scalar-relativistic MP2 gives the isolated neutral W–Bi diatomic system (lowest electronic state found, relative to the separated-atom limit) (remark: not checked against measurements; lacks spin-orbit coupling, which matters here) an interaction energy (1.2 Å apart) of 151.3 eV, an interaction energy (1.3 Å apart) of 100.3 eV, an interaction energy (1.4 Å apart) of 66.31 eV, an interaction energy (1.6 Å apart) of 28.41 eV, an interaction energy (1.8 Å apart) of 10.73 eV and an interaction energy (2 Å apart) of 2.659 eV.
r2SCAN+rVV10 on rescaled r2SCAN geometries predicts that Br trapped at a vacancy in Ir [Fm-3m] (vacancies in equilibrium, under 1 bar of Br2, if no compound forms) (remark: not checked against measurements) has a log10 of the solubility in Br atoms per host atom (100 °C) of -67.1, a log10 of the solubility in Br atoms per host atom (400 °C) of -38.6 and a log10 of the solubility in Br atoms per host atom (800 °C) of -25.4.
rev-vdW-DF2 gives Al(dmap)Cl2 adsorbed on Al-terminated θ-CuAl2(001) (dmap: 1-dimethylamino-2-propoxide) (remark: this method missed its lab check on binding energies) a harmonic free energy of adsorption at 10 Pa (200 °C) of -0.44 eV, a harmonic free energy of adsorption at 10 Pa (300 °C) of -0.16 eV and a harmonic free energy of adsorption at 10 Pa (400 °C) of 0.12 eV.
r2SCAN+rVV10 gives Sn incorporated on the Se sublattice (SnSe) in 2H-tungsten diselenide (remark: this charge state isn't settled) a Bader charge of the Sn atom (defect charge 0) of 0.41 e.